Computed values

Crystal, Symmetry, System, Method, Result
F8 O3 Ru3, P4/mcc, -, r²SCAN, net magnetic moment 0.00 μB/atom
Bi1 K2 Na1 O4(1 0 -1), P2/c, against: water, r2SCAN+rVV10, semilocal ionisation energy 4.71 eV; semilocal electron affinity 3.06 eV